With DFT-r2SCAN, we obtain for TbTh3 (Pm-3m) a shear modulus G of 34 GPa and a Young's modulus (Y) of 83 GPa. Calculations on the (221) surface of antiperovskite InLa3O with DFT-r2SCAN yield a surface energy σ of 1.0 J m-2. Calculations on CaGaAlSe4 (calcium gallium aluminum selenide) (Ama2, #40) with r2SCAN+rVV10 yield an E_form of -1.3 eV per atom. With the study of adsorption in HSE06 (starting from r2SCAN+rVV10's structures), we obtain for the (010) surface of Y2Te5 (Cmcm) a CO adsorption energy (HSE06) of 0.01 eV. Calculations on the (111) surface of Ba-Pd-Zn compound BaPd2Zn2 (Fddd, #70) with DFT-r2SCAN (remark: on (111), S next to Ba, H to Pd) yield an energy barrier for H2S dissociation from the molecularly adsorbed state (r²SCAN) of 0.04 eV. With DFT-r2SCAN, we obtain for Sr2VO9P2 (Cc, #9) (remark: the magnetic order is undecided) a largest atomic magnetic moment of 0.73 μB, a spontaneous magnetization of 0.07 T and a FM stabilisation energy against the most favourable competing order of 0.0 meV per magnetic atom. With r2SCAN+rVV10, we obtain for the Mg-Pd-Au compound Mg2Pd3Au (Cmmm, #65) a net spin moment of 0.0 Bohr magnetons per atom. Calculations on InCdAsS (Pmn21, #31) with DFT-r2SCAN yield an E_form of -0.6 eV per atom.